Calculated properties

The (001) surface plane of tetragonal BaMg2Pt2 (I4/mmm) (terminated by Ba over Pt) was studied in r2SCAN, where its work function equals 2.32 eV.
Ho on Pr's site in CsPrS2 (R-3m) was studied in r²SCAN+rVV10 with HSE06 band edges (remark: 4f levels left out), where its (2+/+) CTL above the VBM equals 0.05 eV, its (2+/+) CTL below the CBM equals 2.96 eV, its (+/0) CTL above the VBM equals 0.23 eV and its (+/0) CTL below the CBM equals 2.78 eV.
Within PBE0, the copper–nitrogen complex (Cu_i–N_O) in m-HfO2 (remark: N_O–Cu_i(+5) may not be converged) is found to have a (5+/4+) CTL above the VBM of 1.24 eV.
Within r2SCAN, the (010) surface plane of orthorhombic TaV2C (Cmcm) (terminated by C over 2 V) is found to have a work function of 4.35 eV.